Simulation summary

compound	space group	case	method	remark	result
2H-tungsten disulphide	P63/mmc	antimony-on-tungsten substitution (Sb_W)	r²SCAN+rVV10 with HSE06 band edges	further charges may be stable	acceptor ionization energy (-1/0) 0.34 eV; (-1/0) defect level below the bottom of the conduction band 1.23 eV; (-2/-1) defect level above the top of the valence band 1.49 eV; (-2/-1) defect level below the bottom of the conduction band 0.09 eV
M-type lutetium tantalate	-	oxygen vacancy (V_O), site 8f at 0.25 0.47 0.22	HSE	-	(-2/-1) defect level above the top of the valence band 5.56 eV; (-2/-1) defect level below the bottom of the conduction band 0.16 eV
rhombohedral barium titanium oxide	-	cobalt-on-titanium substitution (Co_Ti)	r²SCAN with HSE06 band edges	-	acceptor ionization energy (-1/0) 1.40 eV; (-1/0) defect level below the bottom of the conduction band 2.57 eV; (-2/-1) defect level above the top of the valence band 2.08 eV; (-2/-1) defect level below the bottom of the conduction band 1.88 eV; (-3/-2) defect level above the top of the valence band 3.48 eV; (-3/-2) defect level below the bottom of the conduction band 0.48 eV
KSc2F7	Cmmm	interstitial F	r²SCAN with HSE06 band edges	-	(0/+1) defect level above the top of the valence band 0.75 eV
trigonal Hf2N2S	P-3m1	iron-on-hafnium substitution (Fe_Hf)	r²SCAN with HSE06 band edges	further charges may be stable	acceptor ionization energy (-1/0) 0.34 eV; (-2/-1) defect level below the bottom of the conduction band 0.09 eV
B1 lead(II) telluride	-	lead vacancy (V_Pb)	HSE	-	(-2/+2) defect level above the top of the valence band 0.14 eV; (-2/+2) defect level below the bottom of the conduction band 1.01 eV
trigonal Ge3Se2Te	P3m1	selenium self-interstitial (Se_i)	HSE	further charges may be stable	(-2/0) defect level above the top of the valence band 0.59 eV; (-2/0) defect level below the bottom of the conduction band 0.10 eV
Sr2ZnPdO5	Cmc21	Pd on Zn's site	r²SCAN with HSE06 band edges	-	(0/+1) defect level above the top of the valence band 1.39 eV; donor ionization energy (0/+1) 0.53 eV